Computed values

gas-phase dissociative electron attachment e⁻ + MgCpPh → MgCp + Ph⁻
functional: PBE0-D3(BJ)//ωB97X-D3(BJ)
remark: not checked against measurements
thermochemical threshold energy at 0 K: 2.06 eV